Computed values

formula	case	functional	remark	Al 2p3/2 XPS binding energy referred to the vacuum level of the surface before adsorption and calibrated to a single measured peak [eV]
bare α-Al2O3(0001)	surface Al atom (bonded to 3 O, and to O of the adsorbate; 0.4 Å above the adsorbate-free surface's top heavy atom) beside reacted CF3COOH (split into C2F3O2 (on Al) and H (on O)), coverage 0.73 per nm²	HSE06 ΔSCF on r2SCAN+rVV10 geometries	its lab check passed, but had no case like this; its calibration, in a metal, may not carry over; other products may be lower	78.44